Calculated properties

When La<sub>2</sub>Ni<sub>2</sub>ON<sub>3</sub> (space group Fmmm) is calculated with r2SCAN, the average nearest-neighbor distance around N (CN = 2) is 1.895 angstrom.